Relaxed structures from a DFT study of CO2 adsorbed on bare monoclinic HfO2(001)

They can include metastable forms and reference structures, such as a clean host or a free molecule. Learned potentials proposed many of the starting structures, and made any amorphous part.

A slab (CHf32O66), relaxed in r2SCAN+rVV10 with the first 24 atoms held:
99
Lattice="10.179 0 0 0 10.3684 0 0 0 27" pbc="T T F"
O 4.043 3.686 5
O 9.132 3.686 5
O 4.043 8.87 5
O 9.132 8.87 5
O 1.29 1.035 5.263
O 6.38 1.035 5.263
O 1.29 6.219 5.263
O 6.38 6.219 5.263
Hf 2.806 4.949 5.895
Hf 7.896 4.949 5.895
Hf 2.806 10.133 5.895
Hf 7.896 10.133 5.895
Hf 0.106 2.399 6.099
Hf 5.196 2.399 6.099
Hf 0.106 7.583 6.099
Hf 5.196 7.583 6.099
O 1.55 3.67 6.667
O 6.64 3.67 6.667
O 1.55 8.854 6.667
O 6.64 8.854 6.667
O 3.633 1.3 6.998
O 8.723 1.3 6.998
O 3.633 6.484 6.998
O 8.723 6.484 6.998
O 3.928 3.969 7.582
O 9.011 3.963 7.606
O 3.924 9.147 7.591
O 9.012 9.15 7.593
O 0.883 1.588 7.968
O 5.964 1.602 7.981
O 0.878 6.773 7.987
O 5.966 6.786 7.985
Hf 2.469 2.807 8.459
Hf 7.544 2.82 8.483
Hf 2.461 8.001 8.474
Hf 7.549 8.003 8.475
Hf 4.754 0.231 8.813
Hf 9.824 0.25 8.806
Hf 4.746 5.423 8.817
Hf 9.837 5.417 8.825
O 1.206 4.138 9.311
O 6.331 4.197 9.299
O 1.211 9.356 9.296
O 6.318 9.354 9.305
O 3.206 1.314 9.715
O 8.289 1.325 9.716
O 3.193 6.501 9.733
O 8.29 6.51 9.739
O 3.594 3.863 10.155
O 8.685 3.88 10.247
O 3.567 9.034 10.198
O 8.668 9.058 10.211
O 5.571 1.019 10.622
O 0.488 1.056 10.615
O 0.47 6.194 10.647
O 5.552 6.208 10.653
Hf 2.048 4.925 11.113
Hf 7.142 4.977 11.139
Hf 2.034 10.133 11.098
Hf 7.136 10.159 11.128
Hf 4.349 2.404 11.428
Hf 9.47 2.4 11.484
Hf 4.282 7.532 11.483
Hf 9.416 7.563 11.45
O 5.952 3.57 11.909
O 0.778 8.815 11.949
O 5.818 8.849 11.963
O 0.834 3.637 12.052
O 2.833 1.275 12.318
O 7.976 1.286 12.326
O 2.806 6.368 12.365
O 7.893 6.501 12.375
O 3.265 3.836 12.811
O 3.111 9.089 12.872
O 8.181 9.138 12.921
O 8.192 4.017 13.003
O 5.246 1.517 13.236
O 0.204 1.486 13.256
O 0.09 6.726 13.263
O 5.171 6.712 13.279
Hf 1.847 2.574 13.757
Hf 6.658 2.837 13.827
Hf 6.61 8.005 13.793
Hf 1.525 8.035 13.86
Hf 4.089 0.129 13.986
Hf 9.041 0.286 14.034
Hf 3.866 5.428 14.1
Hf 8.912 5.602 14.125
O 5.456 4.192 14.645
O 0.125 3.736 14.747
O 5.521 9.342 14.744
O 0.32 9.368 14.698
O 2.818 1.29 14.93
O 7.805 1.552 14.925
O 2.844 6.968 14.897
O 7.681 6.789 14.992
O 2.179 4.313 15.194
C 0.913 4.626 15.283
O 0.396 5.689 15.694

A slab (CHf32O66), relaxed in r2SCAN+rVV10 with the first 24 atoms held:
99
Lattice="10.179 0 0 0 10.3684 0 0 0 27" pbc="T T F"
O 4.043 3.686 5
O 9.132 3.686 5
O 4.043 8.87 5
O 9.132 8.87 5
O 1.29 1.035 5.263
O 6.38 1.035 5.263
O 1.29 6.219 5.263
O 6.38 6.219 5.263
Hf 2.806 4.949 5.895
Hf 7.896 4.949 5.895
Hf 2.806 10.133 5.895
Hf 7.896 10.133 5.895
Hf 0.106 2.399 6.099
Hf 5.196 2.399 6.099
Hf 0.106 7.583 6.099
Hf 5.196 7.583 6.099
O 1.55 3.67 6.667
O 6.64 3.67 6.667
O 1.55 8.854 6.667
O 6.64 8.854 6.667
O 3.633 1.3 6.998
O 8.723 1.3 6.998
O 3.633 6.484 6.998
O 8.723 6.484 6.998
O 3.928 3.97 7.582
O 9.011 3.963 7.606
O 3.925 9.147 7.591
O 9.012 9.15 7.593
O 0.883 1.587 7.968
O 5.964 1.602 7.981
O 0.878 6.773 7.987
O 5.966 6.786 7.985
Hf 2.469 2.808 8.459
Hf 7.544 2.821 8.484
Hf 2.461 8.001 8.474
Hf 7.549 8.003 8.475
Hf 4.754 0.232 8.813
Hf 9.824 0.25 8.806
Hf 4.746 5.423 8.817
Hf 9.837 5.418 8.825
O 1.206 4.138 9.312
O 6.331 4.197 9.3
O 1.21 9.356 9.296
O 6.318 9.354 9.305
O 3.206 1.314 9.715
O 8.288 1.325 9.717
O 3.193 6.501 9.733
O 8.291 6.511 9.739
O 3.594 3.864 10.156
O 8.685 3.88 10.248
O 3.566 9.035 10.198
O 8.667 9.058 10.211
O 5.571 1.019 10.621
O 0.488 1.056 10.615
O 0.47 6.194 10.647
O 5.551 6.208 10.653
Hf 2.047 4.925 11.114
Hf 7.141 4.977 11.139
Hf 2.034 10.133 11.098
Hf 7.136 10.16 11.129
Hf 4.349 2.404 11.428
Hf 9.47 2.4 11.485
Hf 4.281 7.533 11.483
Hf 9.416 7.563 11.45
O 5.951 3.57 11.909
O 0.778 8.815 11.949
O 5.817 8.85 11.964
O 0.833 3.637 12.054
O 2.833 1.276 12.319
O 7.976 1.287 12.327
O 2.805 6.368 12.365
O 7.892 6.501 12.375
O 3.265 3.836 12.811
O 3.11 9.089 12.872
O 8.18 9.139 12.922
O 8.191 4.018 13.005
O 5.246 1.517 13.236
O 0.205 1.485 13.256
O 0.089 6.726 13.263
O 5.17 6.712 13.28
Hf 1.848 2.573 13.758
Hf 6.658 2.838 13.827
Hf 6.61 8.005 13.793
Hf 1.525 8.035 13.86
Hf 4.089 0.128 13.986
Hf 9.041 0.286 14.034
Hf 3.866 5.428 14.1
Hf 8.911 5.602 14.126
O 5.455 4.192 14.645
O 0.125 3.734 14.747
O 5.52 9.341 14.745
O 0.32 9.368 14.699
O 2.818 1.289 14.93
O 7.805 1.552 14.925
O 2.844 6.968 14.897
O 7.68 6.789 14.993
O 2.179 4.313 15.195
C 0.913 4.625 15.283
O 0.395 5.688 15.694

A slab (CHf32O66), relaxed in r2SCAN+rVV10 with the first 24 atoms held:
99
Lattice="10.179 0 0 0 10.3684 0 0 0 27" pbc="T T F"
O 4.043 3.686 5
O 9.132 3.686 5
O 4.043 8.87 5
O 9.132 8.87 5
O 1.29 1.035 5.263
O 6.38 1.035 5.263
O 1.29 6.219 5.263
O 6.38 6.219 5.263
Hf 2.806 4.949 5.895
Hf 7.896 4.949 5.895
Hf 2.806 10.133 5.895
Hf 7.896 10.133 5.895
Hf 0.106 2.399 6.099
Hf 5.196 2.399 6.099
Hf 0.106 7.583 6.099
Hf 5.196 7.583 6.099
O 1.55 3.67 6.667
O 6.64 3.67 6.667
O 1.55 8.854 6.667
O 6.64 8.854 6.667
O 3.633 1.3 6.998
O 8.723 1.3 6.998
O 3.633 6.484 6.998
O 8.723 6.484 6.998
O 3.921 3.961 7.581
O 9.013 3.965 7.59
O 3.921 9.153 7.604
O 9.013 9.15 7.596
O 0.883 1.586 7.972
O 5.981 1.574 7.962
O 0.885 6.766 7.977
O 5.977 6.758 7.971
Hf 2.458 2.819 8.474
Hf 7.567 2.789 8.467
Hf 2.459 7.995 8.479
Hf 7.548 7.994 8.467
Hf 4.754 0.247 8.814
Hf 9.842 0.239 8.814
Hf 4.746 5.409 8.81
Hf 9.836 5.417 8.822
O 1.198 4.147 9.34
O 6.271 4.091 9.339
O 1.204 9.324 9.324
O 6.297 9.339 9.31
O 3.223 1.323 9.701
O 8.316 1.306 9.697
O 3.187 6.481 9.732
O 8.268 6.486 9.718
O 3.582 3.87 10.164
O 8.68 3.859 10.181
O 3.561 9.013 10.224
O 8.647 9.028 10.204
O 0.534 1.062 10.622
O 5.631 1.077 10.629
O 0.464 6.239 10.637
O 5.543 6.199 10.611
Hf 7.114 4.922 11.098
Hf 2.079 5.01 11.125
Hf 2.041 10.115 11.124
Hf 7.112 10.105 11.114
Hf 4.336 2.414 11.444
Hf 9.53 2.448 11.47
Hf 4.28 7.507 11.502
Hf 9.346 7.529 11.47
O 5.824 8.796 11.968
O 0.646 8.92 12.041
O 0.831 3.752 12.064
O 5.756 3.835 12.166
O 3.006 1.138 12.256
O 8.06 1.207 12.282
O 7.885 6.359 12.309
O 2.687 6.526 12.379
O 3.265 3.796 12.794
O 8.271 3.801 12.808
O 8.173 9.031 12.92
O 3.079 9.069 12.953
O 5.236 6.585 13.214
O 5.312 1.546 13.296
O 0.263 1.627 13.29
O 0 6.721 13.294
Hf 7.047 2.409 13.803
Hf 1.521 7.947 13.754
Hf 9.334 0.089 13.893
Hf 4.737 4.79 13.938
Hf 6.537 8.024 13.866
Hf 3.913 0.314 14.002
Hf 1.569 3.093 13.984
Hf 8.868 5.432 14.045
O 0.525 9.314 14.744
O 5.351 9.375 14.681
O 6.237 3.913 14.817
O 0.075 4.178 14.767
O 8.056 1.142 14.931
O 2.726 1.639 14.863
O 7.682 6.754 14.928
O 2.829 4.67 15.067
C 3.058 5.923 15.416
O 2.14 6.807 15.391
O 4.282 6.178 15.604

A slab (CHf32O66), relaxed in r2SCAN+rVV10 with the first 24 atoms held:
99
Lattice="10.179 0 0 0 10.3684 0 0 0 27" pbc="T T F"
O 4.043 3.686 5
O 9.132 3.686 5
O 4.043 8.87 5
O 9.132 8.87 5
O 1.29 1.035 5.263
O 6.38 1.035 5.263
O 1.29 6.219 5.263
O 6.38 6.219 5.263
Hf 2.806 4.949 5.895
Hf 7.896 4.949 5.895
Hf 2.806 10.133 5.895
Hf 7.896 10.133 5.895
Hf 0.106 2.399 6.099
Hf 5.196 2.399 6.099
Hf 0.106 7.583 6.099
Hf 5.196 7.583 6.099
O 1.55 3.67 6.667
O 6.64 3.67 6.667
O 1.55 8.854 6.667
O 6.64 8.854 6.667
O 3.633 1.3 6.998
O 8.723 1.3 6.998
O 3.633 6.484 6.998
O 8.723 6.484 6.998
O 3.921 3.968 7.604
O 9.013 3.966 7.595
O 3.921 9.145 7.581
O 9.013 9.149 7.59
O 0.886 1.581 7.977
O 5.977 1.574 7.971
O 0.884 6.77 7.972
O 5.981 6.758 7.961
Hf 2.459 2.811 8.479
Hf 7.548 2.809 8.467
Hf 2.458 8.003 8.474
Hf 7.567 7.973 8.467
Hf 4.745 0.225 8.81
Hf 9.836 0.233 8.822
Hf 4.754 5.431 8.813
Hf 9.842 5.423 8.814
O 1.204 4.139 9.324
O 6.297 4.154 9.31
O 1.198 9.33 9.34
O 6.271 9.275 9.339
O 3.187 1.296 9.732
O 8.268 1.302 9.717
O 3.223 6.506 9.701
O 8.316 6.489 9.697
O 3.56 3.828 10.224
O 8.647 3.843 10.204
O 8.679 9.043 10.182
O 3.581 9.054 10.164
O 5.544 1.015 10.61
O 0.464 1.054 10.637
O 0.534 6.246 10.622
O 5.631 6.26 10.629
Hf 2.04 4.93 11.124
Hf 7.112 4.92 11.114
Hf 7.113 10.105 11.099
Hf 2.079 10.193 11.125
Hf 4.336 7.597 11.443
Hf 4.28 2.322 11.502
Hf 9.346 2.344 11.47
Hf 9.53 7.631 11.47
O 5.823 3.611 11.968
O 0.646 3.734 12.041
O 0.83 8.935 12.064
O 5.755 9.019 12.166
O 7.886 1.174 12.308
O 3.006 6.321 12.256
O 8.059 6.391 12.282
O 2.687 1.34 12.38
O 3.264 8.979 12.793
O 8.27 8.985 12.809
O 8.172 3.846 12.92
O 3.08 3.883 12.953
O 5.236 1.4 13.213
O 0 1.536 13.293
O 5.313 6.728 13.294
O 0.263 6.809 13.289
Hf 1.521 2.762 13.753
Hf 7.046 7.592 13.804
Hf 6.537 2.838 13.866
Hf 9.334 5.272 13.893
Hf 4.736 9.973 13.938
Hf 8.869 0.246 14.044
Hf 3.914 5.496 14.002
Hf 1.569 8.274 13.983
O 0.525 4.128 14.744
O 5.352 4.189 14.681
O 6.232 9.093 14.819
O 0.076 9.36 14.766
O 7.682 1.567 14.927
O 8.056 6.325 14.931
O 2.726 6.821 14.862
O 2.829 9.848 15.069
C 3.053 0.734 15.415
O 2.131 1.613 15.389
O 4.276 0.995 15.6
